[MACE-MPA-0 (machine-learned potential)] Ir4Mn3Al intermetallic (space group #229): volume = 14 Å³ per atom